Crystal & Symmetry & System & Theory & Work function [eV] \\
\hline
ReOs3Ir3 & Pbcm & (001) slab & r²SCAN & 5.5 \\
MgHf3N4 & P63/mmc & (10-10) slab & r²SCAN & 2.9 \\
Ba2La7As3S6 & I4/mmm & (001) slab & r²SCAN & 1.2 \\
Li2Ca9Sn3O4 & Cmmm & (021) surface & r²SCAN+rVV10 & 2.7 \\
Mg7Pt23Au4 & Cmmm & (010) slab & r²SCAN & 5.5 \\
FeCoB8 & P-4m2 & (110) surface & r²SCAN & 4.9 \\
TiNb2Co2NiSi3 & P21/c & (10-1) slab, no spin & r²SCAN & 4.5 \\
YThSi2 & C2/c & (22-1) surface & r²SCAN & 3.4 \\
Cu2S & Cmcm & (011) surface & r²SCAN & 4.7 \\
Pt4Ge2SiB & P21 & (100) surface & PBEsol & 4.8 \\
NiCu2Au5 & Pbam & (041) slab, no spin & r²SCAN & 5.1 \\
LaPd4B & Pnma & (210) slab & r²SCAN & 3.8 \\
VPt8 & I4/mmm & (411) slab & r²SCAN & 5.3 \\
MnAl2Si & P63/mmc & (0001) slab & r²SCAN & 3.7 \\
TaNi2Pt & I4/mmm & (112) surface, no spin & r²SCAN & 5.0 \\
Ti2VW & Fm-3m & (331) slab & r²SCAN+rVV10 & 4.1 \\
Zr2Ru5Ga2 & Cmcm & (100) slab & r²SCAN & 4.3 \\
Zr8O2N7 & R-3m & (0001) slab & r²SCAN & 4.7 \\
Mn4ScN5 & Immm & (010) slab & PBEsol & 3.6 \\
B1 YSb & - & (100) slab & r²SCAN+rVV10 & 4.1 \\
TaPt & Pmma & (011) slab & PBEsol & 4.7 \\
Fe2Co3Pd5 & P4/mmm & (110) slab & r²SCAN & 4.9 \\
HgAl4 & Cmcm & (010) surface & r²SCAN & 4.5 \\
IrPt3Sn4 & P-3m1 & (10-10) surface & r²SCAN & 4.5 \\